Calculated properties

Compound  Symmetry  Method  Calculated E_g (direct) [eV]  Calculated E_gap with SO coupling [eV]
CsAg3S2  C2/m  HSE06 hybrid DFT  1.33  1.30